1. Ba2BiOSbSr2 [I4mm, #107]: r2SCAN+rVV10 electron mass (in the ab plane) 0.16 m_e, electron mass (along c) 1.0 m_e
2. RbRe2O2F9 [P2/c]: r2SCAN+rVV10 electron mass (along b) 20 m_e, electron mass (at 3° from a) 30 m_e